When a rhombohedral SrNiCuSi(11-20) slab (space group R3m) (t_film = 4.0 Å) is calculated with optPBE-vdW, the DOS within ~0.2 eV of EF is 0.959 states/eV per atom.

We ran DFT-r2SCAN on the (110) surface of Ni3CuAl2 (space group P4/mmm) (6.1 Å film) and found that its DOS within ~0.2 eV of EF is 0.438 states/eV per atom.

We ran SOGGA on a tetragonal CoNi2Zn(100) slab (space group I4/mmm) (t_film = 5.3 Å) and found that its DOS within ~0.2 eV of EF is 1.342 states/eV per atom, its near-EF spin polarization is -73.16 % and its largest atomic spin magnetic moment is 1.933 μB.

When a film, in (100) orientation, of LaSnO (thickness ≈ 10 Å, indices referred to the ordered cell, Gd substituted for the outermost La) is calculated with DFT-HSE06 (remark: doubtful), the DOS within ~0.2 eV of EF is 0.176 states/eV per atom.

We ran r2SCAN+rVV10 on a tetragonal TaNbMoMn(110) slab (space group P4mm) (t_film = 6.6 Å) (remark: doubtful: the cells may be in different spin or electronic states, so their differences needn't come from the stated change) and found that its DOS within ~0.2 eV of EF is 0.799 states/eV per atom.

We ran DFT-HSE06 on a cubic YPo(001) slab (space group Fm-3m) (t_film = 12.5 Å) and found that its DOS within ~0.2 eV of EF is 0.571 states/eV per atom.

We ran DFT-HSE06 on a tetragonal RhNi(100) slab (space group I4_1/amd) (t_film = 9.0 Å) (remark: doubtful: a missing or small moment may come from starting with too little spin, or none) and found that its DOS within ~0.2 eV of EF is 0.844 states/eV per atom.

We ran GAM on hexagonal CaCuSb (space group P6_3/mmc) and found that its DOS within ~0.2 eV of EF is 0.099 states/eV per atom.

When a tetragonal Zr4ZnGa(101) slab (space group P4/mcc) (t_film = 8.2 Å) is calculated with DFT-r2SCAN, the DOS within ~0.2 eV of EF is 1.092 states/eV per atom.

We ran MGGAC on a monoclinic LaTiO3(001) slab (space group C2/m) (t_film = 17.5 Å) and found that its DOS within ~0.2 eV of EF is 0.273 states/eV per atom.

When orthorhombic Au3Sb2 (space group Ibam) is calculated with DFT (LDA), the DOS within ~0.2 eV of EF is 0.419 states/eV per atom.

We ran DFT-HSE06 on tetragonal SrMg4 (space group I4/m) and found that its DOS within ~0.2 eV of EF is 0.408 states/eV per atom.

When rhombohedral Ba2Au3 (space group R-3m) is calculated with HSEsol, the DOS within ~0.2 eV of EF is 0.468 states/eV per atom.

We ran DFT-HSE06 on a tetragonal Pd2In3(100) slab (space group P4/mbm) (t_film = 10.9 Å) and found that its DOS within ~0.2 eV of EF is 0.353 states/eV per atom.

We ran DFT-PBEsol on an orthorhombic Ti6CO2(001) slab (space group Pnnm) (t_film = 8.9 Å) and found that its DOS within ~0.2 eV of EF is 0.867 states/eV per atom.

When tetragonal Mo4Rh5Zn (space group P4/mmm) is calculated with DFT-PBEsol, the DOS within ~0.2 eV of EF is 0.552 states/eV per atom, the modulus of rigidity (Hill average) is 144.5 GPa, the modulus of elasticity (Hill average) is 367.9 GPa, the c11 is 528.8 GPa, the c12 is 102.4 GPa and the c13 is 191.6 GPa.

We ran DFT-r2SCAN on an orthorhombic Pd5In2Ge(100) slab (space group Pbam) (t_film = 5.6 Å) and found that its DOS within ~0.2 eV of EF is 0.412 states/eV per atom.

We ran DFT-r2SCAN on the (100) surface of Ta2Nb4CN5 (space group C2/m) (5.6 Å film) and found that its DOS within ~0.2 eV of EF is 0.423 states/eV per atom.

When a tetragonal Zr2Nb2Pd(101) slab (space group I4/mmm) (t_film = 6.5 Å) is calculated with DFT-r2SCAN, the DOS within ~0.2 eV of EF is 1.208 states/eV per atom.

We ran r2SCAN+SOC on tetragonal Rb2RuCl4Br2 (space group I4/mmm) (remark: doubtful: the run may have ended in a false, metastable or unconverged electronic or spin state) and found that its DOS within ~0.2 eV of EF is 0.435 states/eV per atom.

When a film, in (110) orientation, of Ca4Al2N (thickness ≈ 8 Å, indices referred to the ordered cell, Mg substituted for the outermost Ca) is calculated with DFT-r2SCAN, the DOS within ~0.2 eV of EF is 0.478 states/eV per atom.

We ran DFT-PBEsol on the (100) surface of BaCuBiAs (space group P4/nmm) (4.4 Å film) (remark: doubtful) and found that its DOS within ~0.2 eV of EF is 0.406 states/eV per atom.

When monoclinic Mn2Ni4Zn3 (space group C2/m) is calculated with DFT (LDA), the DOS within ~0.2 eV of EF is 0.519 states/eV per atom, the near-EF spin polarization is 10.89 % and the largest atomic spin magnetic moment is 2.968 μB.

We ran DFT (LDA) on a hexagonal Mo4InGeC2(11-20) slab (space group P-6m2) (t_film = 7.8 Å) and found that its DOS within ~0.2 eV of EF is 0.663 states/eV per atom.

When a hexagonal Y4SnC2Bi(11-20) slab (space group P-6m2) (t_film = 3.6 Å) is calculated with DFT-r2SCAN (remark: doubtful), the DOS within ~0.2 eV of EF is 0.087 states/eV per atom.

When a rhombohedral LaPdAuIn(11-20) slab (space group R3m) (t_film = 7.1 Å) is calculated with optB88-vdW, the DOS within ~0.2 eV of EF is 0.611 states/eV per atom.

When Nb2CP MAX phase is calculated with DFT-r2SCAN, the DOS within ~0.2 eV of EF is 0.322 states/eV per atom.

When a film, in (100) orientation, of SrMgAg5 (roughly 7 angstroms thick) is calculated with BLYP (remark: doubtful), the DOS within ~0.2 eV of EF is 0.350 states/eV per atom.

When a tetragonal YPd5Al2(100) slab (space group I4/mmm) (t_film = 10.2 Å) is calculated with BEEF-vdW, the DOS within ~0.2 eV of EF is 0.417 states/eV per atom.

When a tetragonal ScMn2Al5(100) slab (space group I4/mmm) (t_film = 3.9 Å) is calculated with DFT-PBEsol (remark: doubtful), the DOS within ~0.2 eV of EF is 0.859 states/eV per atom.

When a film, in (001) orientation, of CsBH4 (thickness ≈ 14 Å, indices referred to the ordered cell, Br substituted for the outermost H) is calculated with BLYP, the DOS within ~0.2 eV of EF is 0.220 states/eV per atom.

When tetragonal BaCuCrAs2 (space group I-4m2) is calculated with HISS, the DOS within ~0.2 eV of EF is 0.264 states/eV per atom, the near-EF spin polarization is 99.99 % and the largest atomic spin magnetic moment is 3.512 μB.